Computed values

the gas-phase dissociative ionization e⁻ + Ni(OH) → Ni⁺ + OH + 2 e⁻ by r2SCAN-D4//ωB97X-D3(BJ) (remark: not checked against measurements; the double hybrid and the other functionals disagree) -> thermochemical threshold energy at 0 K 11.70 eV
the gas-phase dissociative electron attachment e⁻ + LuBr3 → LuBr2 + Br⁻ by CCSD(T)//ωB97X-D3(BJ) (remark: not checked against measurements) -> thermochemical threshold energy at 0 K 1.25 eV